- BN [F-43m], interstitial H next to interstitial H, charge +1, spin 1/2, about C3v symmetry, nucleus: N with 4 B at 1.51 to 1.57 Å, 3.07 Å from the atom with the most spin, mean of 3 alike: DD-PBE0 on HSE06 geometries (remark: this charge is never the stable one; the sign means little, as η is near 1) e²Qq/h (¹⁴N) 0.11 MHz
- wurtzite aluminium nitride [P63mc], Ge-vacancy pair (GeAl–VN), charge -3, spin 1/2, about Cs symmetry, nucleus: N with 3 Al at 1.79 to 1.81 Å, 2.72 Å from the atom with the most spin, mean of 2 alike: r2SCAN on HSE06 geometries e²Qq/h (¹⁴N) 0.28 MHz, integrated spin magnetization in the atom's Voronoi volume 0.099 electrons
- alpha-gallium mononitride, Cd-Cd pair (CdGa–CdGa), charge -1, spin 1/2, about Cs symmetry, nucleus: N with 3 Ga at 1.90 to 1.92 Å and 1 Cd at 2.17 Å, 3.32 Å from the atom with the most spin: r2SCAN on HSE06 geometries (remark: the sign means little, as η is near 1) e²Qq/h (¹⁴N) 0.30 MHz